PBEsol on r2SCAN geometries gives the model's only Zr atom bonded to five O and one Ti in the orthorhombic Hf0.5Zr0.5O2 in a stack of orthorhombic Hf0.5Zr0.5O2 capacitor with TiN(111) electrodes (remark: atoms' shifts narrowly missed their lab check; one small model of the interface; the stack's own moments are left out; the shift's zero is unsure by a few tenths of an eV) an initial-state Zr 3d binding-energy shift (relative to the mean line 3 to 5.5 Å from the metal in the orthorhombic Hf0.5Zr0.5O2) of -1.07 eV.